| formula | space group | theory | lowest optical phonon frequency at Γ (imaginary shown as negative) [cm^-1] |
|---|---|---|---|
| Al4MgO8Zn | Cm | rigid-ion Morse (force field) | 115.3 |